[r2SCAN+rVV10] a free-standing (110) film of 8 cation layers cut from polar orthorhombic (Pca21) ZrO2, polar axis c, at +1.5% biaxial strain, bare (remark: not checked against measurements): in-plane stress along the cell's 5.16 Å edge (of the equally strained bulk crystal, positive if tensile) = 6.09 GPa, in-plane stress perpendicular to the cell's 5.16 Å edge (of the equally strained bulk crystal, positive if tensile) = 5.66 GPa, in-plane shear stress magnitude along the cell's 5.16 Å edge (of the equally strained bulk crystal) = 0.03 GPa, surface stress along the cell's 5.16 Å edge (positive if tensile) = -2.34 N/m, surface stress perpendicular to the cell's 5.16 Å edge (positive if tensile) = 0.66 N/m, magnitude of the shear surface stress along the cell's 5.16 Å edge = 0.01 N/m